{"compound": "CuGaS2 (copper gallium disulfide)", "space_group": "P63/mmc", "method": "DFT-PBEsol", "c13 [GPa]": 49.28, "c33 [GPa]": 294.4, "c44 [GPa]": 4.01, "Voigt-Reuss-Hill Poisson ratio ν_VRH": 0.381}